First-principles data

β-silicon nitride, Hf-O pair (Hf_{Si}–Oᵢ), total spin moment of 0 μB in the 0 charge state and 1 μB in the -1 charge state by HISS (remark: one charge is never the lowest (negative U)) -> ΔQ (0/-1) 4.62 amu^½ Å, largest single-atom relaxation between charge states 0 and -1 0.72 Å
silicon, S-S pair (SSi–SSi), total spin moment of 0 μB in the +2 charge state and 1 μB in the +1 charge state by HSE06 hybrid DFT -> ΔQ (+2/+1) 0.53 amu^½ Å, largest single-atom relaxation between charge states +2 and +1 0.02 Å
monoclinic gallium oxide, Co atom occupying a Ga lattice site (CoGa), Ga site with O coordination number 6 and average bond distance 2.00 Å, supercell moment 2 μB for charge 0, 3 μB for charge -1, metastable atomic arrangement for charge 0 by HSE06 hybrid DFT (remark: a lower electronic state was found) -> ΔQ (0/-1) 1.91 amu^½ Å, largest single-atom relaxation between charge states 0 and -1 0.20 Å
gallium nitride, Be-vacancy pair (BeGa–VGa), total spin moment of 2 μB in the 0 charge state and 3 μB in the -1 charge state by DD-r2SCAN (remark: the same atoms are lower as another defect; may be a broken-symmetry spin state; the spin is unsure) -> ΔQ (0/-1) 1.89 amu^½ Å, largest single-atom relaxation between charge states 0 and -1 0.18 Å
rutile SnO2 [P42/mnm], Hg on Sn's site, net spin 1 μB at charge -1 and 0 μB at charge -2 by HSE06 hybrid DFT -> ΔQ (-1/-2) 1.63 amu^½ Å, largest single-atom relaxation between charge states -1 and -2 0.12 Å
carbon [Fd3̄m], substitutional Sc dopant (ScC), total spin moment of 0 μB in the +1 charge state and 1 μB in the 0 charge state by DD-r2SCAN (remark: the spin is unsure; may be a broken-symmetry spin state) -> ΔQ (+1/0) 0.42 amu^½ Å, largest single-atom relaxation between charge states +1 and 0 0.04 Å
gallium phosphide, Pd atom occupying a Ga lattice site (PdGa), total spin moment of 3 μB in the 0 charge state and 2 μB in the -1 charge state by DD-r2SCAN (remark: the spin is unsure) -> ΔQ (0/-1) 2.50 amu^½ Å, largest single-atom relaxation between charge states 0 and -1 0.13 Å
monoclinic hafnium oxide [P2₁/c], vacancy-H pair (V_{O}–Hᵢ), O site type: 3 × Hf at mean 2.08 Å, spin polarization 0 μB at q = +3 and 1 μB at q = +2 by r2SCAN meta-GGA (remark: one charge is never the lowest (negative U); the pair isn't bound at some charges) -> ΔQ (+3/+2) 3.64 amu^½ Å, largest single-atom relaxation between charge states +3 and +2 0.22 Å
interstitial O near the interface of amorphous HfO2 on amorphous In2O3, 0.0 Å into the amorphous HfO2 from interface 1, bonded to 1 Hf + 2 O at charge +2, bonded to 2 Hf + 1 In at charge -2 by HSE06 hybrid DFT (remark: one site in one model; this method missed its lab check; includes rebonding) -> ΔQ (0/-2) 19.8 amu^½ Å
monoclinic zirconia [P2₁/c], Sr atom occupying a Zr lattice site (SrZr), total magnetic moment 0 μB for q = 0 and 1 μB for q = -1, metastable configuration at q = 0 by DD-r2SCAN (remark: one charge is never the lowest (negative U)) -> ΔQ (0/-1) 4.03 amu^½ Å, largest single-atom relaxation between charge states 0 and -1 0.51 Å
oxygen vacancy near the SiO₂/Si(110) interface, 4.3 Å deep in the a-SiO₂ layer measured from interface 1, bonded to 2 Si by HSE06 hybrid DFT (remark: one site in one model; one charge is only metastable; this method missed its lab check; includes rebonding) -> ΔQ (+2/0) 13.1 amu^½ Å
α-quartz SiO2 [P3221], B on Si's site next to interstitial Cu, net spin 1 μB at charge -1 and 0 μB at charge -2, in a metastable form at charge -2 by r2SCAN meta-GGA (remark: one charge is never the lowest (negative U)) -> ΔQ (-1/-2) 2.57 amu^½ Å, largest single-atom relaxation between charge states -1 and -2 0.25 Å